Simulation summary

Formula  System  Functional  Remark  Result
reconstructed a-SiO₂ surface with OH  one impact of a neutral 25 eV Ar atom, θ = 0° from the surface normal, impact parameter b = 1.06 Å (O, depth 2.2 Å) and 1.50 Å (Si, depth 2.4 Å), T_slab = 0 K, depth = 0 at the topmost host atom, negative above  r²SCAN molecular dynamics  the total energy wasn't well conserved; one trajectory, not a mean; a learned potential made the glass  gain in potential energy (at 36 fs) 8.98 eV; gain in potential energy (at 46.5 fs) 13.51 eV; gain in potential energy (at 87 fs) 12.61 eV; gain in potential energy (at 147 fs) 12.38 eV; gain in potential energy (at 180 fs) 10.21 eV; gain in potential energy (at 229.5 fs) 9.18 eV
chlorinated monoclinic-phase HfO₂(-111), 2.3 nm⁻² terminal Cl plus 6.9 nm⁻² bridging Cl  one impact of a neutral 25 eV Ar atom, 0° incidence, aimed 0.1 Å from the midpoint of the widest opening between the uppermost atoms, line of flight 0.14 Å from an O atom lying 0.6 Å beneath the top and 1.89 Å from a Hf atom lying 0.1 Å beneath the top, T_slab = 0 K, depths below the topmost host atom (negative above)  r²SCAN molecular dynamics  the total energy wasn't well conserved; one trajectory, not a mean  gain in potential energy (at 1.2 fs) -0.02 eV; gain in potential energy (at 7.1 fs) 0.04 eV; gain in potential energy (at 13 fs) 0.47 eV; gain in potential energy (at 19.1 fs) 1.88 eV; gain in potential energy (at 25.4 fs) 4.41 eV; gain in potential energy (at 32.1 fs) 6.91 eV
β-Si₃N₄(0001) (clean, reconstructed surface)  one impact of a neutral 25 eV N atom, θ = 0° from the surface normal, impact parameter b = 1.78 Å (N, depth 0.8 Å) and 0.46 Å (Si, depth 1.9 Å), T_slab = 0 K, depth = 0 at the topmost host atom, negative above  r²SCAN molecular dynamics  one trajectory, not a mean  gain in potential energy (at 22.6 fs) 9.15 eV; gain in potential energy (at 29 fs) 8.93 eV; gain in potential energy (at 42.4 fs) 13.10 eV; gain in potential energy (at 93.9 fs) 10.52 eV; gain in potential energy (at 162.5 fs) 7.16 eV; gain in potential energy (at 219.4 fs) 5.55 eV
pristine Si(100) in the p(2×2) asymmetric-dimer structure  one impact of a neutral 25 eV Br atom, incidence ⊥ surface, top-layer Si 1.79 Å off the incident axis, another Si 0.84 Å off it at depth 1.4 Å, slab T = 0 K, depth from the top host atom (+ below, − above)  r²SCAN molecular dynamics  one trajectory, not a mean  gain in potential energy (at 1.1 fs) -0.64 eV; gain in potential energy (at 9.1 fs) -1.09 eV; gain in potential energy (at 17 fs) -1.82 eV; gain in potential energy (at 24.8 fs) -2.37 eV; gain in potential energy (at 32.6 fs) -0.56 eV; gain in potential energy (at 38.5 fs) 1.65 eV
initially clean W(110) carrying 14.2 O per square nanometre  one impact of a neutral 15 eV Ar atom, incident along the normal, aimed at a point 0.1 Å from the middle of the widest gap between the top atoms, on a line that passes 1.47 Å from O 1.2 Å above the top and 1.59 Å from O 1.2 Å above the top, slab at 0 K, depths below the host's highest atom, negative above it  r²SCAN molecular dynamics  one trajectory, not a mean  gain in potential energy (at 235.3 fs) 5.43 eV
Si0.5Ge0.5(100)-(2×1), with one H on each dimer atom, then modified (added O: 19.6 per nm²)  recoil ejection of SiO from the surface, kick along the outward normal to the group SiO as a whole with ligands that it shared with its neighbours, which has 2 Si-O, 1 Si-Ge and 1 O-Si bonds to the surface and whose Si lies 4.75 Å below the highest atom, 1.22 nm² cell at 0 K, one trajectory after a recoil of 16.37 eV  r²SCAN molecular dynamics  may be off, as the trajectory didn't conserve energy well  gain in potential energy (at 6.51 fs) 2.83 eV; gain in potential energy (at 13.8 fs) 6.69 eV; gain in potential energy (at 22.59 fs) 9.31 eV; gain in potential energy (at 36.09 fs) 10.55 eV; gain in potential energy (at 54.09 fs) 11.16 eV; gain in potential energy (at 87.09 fs) 10.93 eV